gas-phase reaction AlH2(NHtBu) → AlH2(NH2) + Me2C=CH2 by PBE0-D3(BJ) => size of the imaginary frequency along the reaction coordinate at the transition state 1331 1/cm, breaking C-H bond length in the transition state 1.667 Å, breaking N-C bond length in the transition state 1.597 Å, dTS(N-H), forming bond 1.159 Å
reaction Al(acac)(CH3)* → Al(CH3)* + acac* on Mo(321), acac: acetylacetonate by optB88-vdW//rev-vdW-DF2 (remark: the same calculation in rev-vdW-DF2 missed its lab check) => barrier height from the adsorbed reactant to the transition state 1.25 eV
gaseous pyrrolidine, N atom (bonded to H and 2 C), isolated molecule by r2SCAN+rVV10 => d_N-H 1.02 Å, d_N-C 1.47 Å
amorphous InGaZnO4 quenched at 3 K/ps, O atom (neighbours Zn at 2.03 Å (which has 4 O), In at 2.12 Å (6 O), In at 2.26 Å (6 O), In at 2.42 Å (5 O); 3.22 Å from the defect) at interstitial H (charge -1; as H on metal; nearest metals In at 1.8 Å, Zn at 1.9 Å, Zn at 2.1 Å, Zn at 2.3 Å and In at 3.2 Å) by r2SCAN meta-GGA (remark: such values missed their lab check; a learned potential made the glass; usually not the lowest form at this charge; includes a lasting rearrangement of the glass) => oxygen-17 quadrupolar coupling C_Q 3.00 MHz, electric field gradient asymmetry parameter 0.32
SiH2(NHtBu)2 adsorbed on fluorinated monoclinic ZrO2(-111), with 18.0 F per nm², coverage 0.75 per nm², intact by r2SCAN+rVV10 (remark: the surface is metastable, as it has a lower form; a bond of the surface opens) => total Bader charge summed over the adsorbate atoms, net of nuclear charge 0.20 e, shift in the local vacuum level above the surface upon adsorption -0.68 eV
amorphous SiO2 with 4.1 OH per nm², O atom (in a molecule with no bond to the surface; bonded to C and Si; one of 2 alike) of intact adsorbed (3-aminopropyl)triethoxysilane, coverage 0.69 per nm² by PBEsol ΔSCF on r2SCAN+rVV10 geometries (remark: not checked against measurements; one small patch, and a learned potential made the glass; the surface is metastable, as it has a lower form) => core-level O 1s binding-energy shift (relative to O bonded to C and Si in gaseous APTES) 0.42 eV
isolated neutral Rb–Pd atom pair, lowest electronic state found, spin-unrestricted by scalar-relativistic r2SCAN (remark: spin-contaminated, so the true ground state's may differ) => excess of α over β electrons at an interatomic distance of 0.4 Å 1
gaseous PbO2, name: lead dioxide by ωB97M-V//ωB97X-D3(BJ) => oxygen 2p content of the orbital containing the added electron in the relaxed negative ion 89 %, lead 6p content of the orbital containing the added electron in the relaxed negative ion 5 %, RMS radius of the excess-electron orbital in the relaxed anion 1.5 Å
isolated neutral He–Bi atom pair, lowest electronic state found, spin-unrestricted by scalar-relativistic r2SCAN => excess of α over β electrons at an interatomic distance of 0.1 Å 1, excess of α over β electrons at an interatomic distance of 0.125 Å 1, excess of α over β electrons at an interatomic distance of 0.15 Å 1, excess of α over β electrons at an interatomic distance of 0.2 Å 1, excess of α over β electrons at an interatomic distance of 0.25 Å 1, excess of α over β electrons at an interatomic distance of 0.3 Å 1
monoclinic P21/c Hf0.5Zr0.5O2 with 6.25% cation-site Sc doping and 1.56% of O sites vacant for charge compensation, clamped to the polar phase's (001) plane at -2% biaxial strain, in its own lowest orientation, one quasi-random Hf15Zr15Sc2O63 cell by DFT-LDA (remark: not checked against measurements) => relative energy with respect to the ferroelectric Pca2_1 film -30.5 meV per formula unit
the gas-phase reaction SiCl3CH3 → CH3 + SiCl3 by a collision-limit estimate on PBE0-D3(BJ) with Lindemann falloff (remark: not checked against measurements) => upper bound on the rate constant as log10(k/s⁻¹), 300 °C, 100 Pa N2 -16.0
gaseous ZnEtPh, name: ethyl(phenyl)zinc by ωB97X-D3(BJ) => Hirshfeld partial charge on zinc 0.49 e, Hirshfeld partial charge on the ethyl (Et) ligand -0.23 e, Hirshfeld charge on the phenyl ligand -0.26 e
O vacancy with added H and F near the a-Al2O3/a-InGaZnO4 interface, 0.4 Å into the amorphous Al2O3 from interface 2 by HSE06 hybrid DFT (remark: one site in one model; shallow levels aren't counted) => only stable charge state within the gap of amorphous InGaZnO4 2 e
the gas-phase reaction Al(hfac)Cl2 → AlCl2 + hfac, hfac: hexafluoroacetylacetonate by a collision-limit estimate on PBE0-D3(BJ) with Lindemann falloff (remark: not checked against measurements) => upper bound on the rate constant as log10(k/s⁻¹), 300 °C, 100 Pa N2 -29.5
(110) surface of niobium carrying 0.8 Cl per nm² on the terrace, etch step *NbOCl2 + *Cl → NbOCl3(g) (the Nb is an adatom, and takes Cl from the terrace), 1.23 nm² cell by r2SCAN+rVV10 => Nb-Cl separation at the saddle point (bond formed in the reaction) 3.11 Å, length of the shortest of 4 scissile Nb-Cl bonds in the transition-state geometry 2.56 Å, Nb–Cl separation at the saddle point (longest of 4 bonds broken in the reaction) 4.03 Å, minimum possible magnitude of the TS imaginary frequency 112 1/cm
diamond-cubic Ge, substitutional sulfur atom paired with interstitial oxygen, at the measured lattice, charge 0 by r2SCAN meta-GGA => Ge Bader charge (one atom, 4.5 Å from the defect center) -0.01 e, Ge Bader charge (one atom, 4.7 Å from the defect center) -0.01 e, Ge Bader charge (one atom, 4.8 Å from the defect center) 0.01 e